DFT results

HSE06 gives Ca3PtPd8 (R-3m) a density of states within about 0.4 eV of the Fermi energy of 0.460 states/eV per atom.